Simulation summary

Na₂ZrF₆ (P3̄1m, trigonal) by PET-MAD-S 1.6 (machine-learned potential) -> arithmetic mean of the Voigt and Reuss shear moduli 23.85 GPa, Hill-averaged Young's modulus 61.39 GPa, elastic tensor component C11 68.09 GPa, elastic tensor component C12 30.13 GPa, elastic tensor component C13 41.06 GPa, elastic tensor component C33 75.29 GPa